elemental silicon (Si), Y_{Si} defect, charge 0, spin 1/2, about C1 symmetry, nucleus: Si with 3 Si at 2.32 to 2.35 Å and 1 Y at 2.80 Å, part of the defect and with the most spin; DD-PBE0 on HSE06 geometries (remark: sensitive to the k-mesh; rough, as it's sensitive to the k-mesh; the isotropic part lacks core polarization); Fermi-contact hyperfine coupling a for silicon-29 -230 MHz; anisotropic ²⁹Si hyperfine constant b (A∥ = a + 2b) -31.9 MHz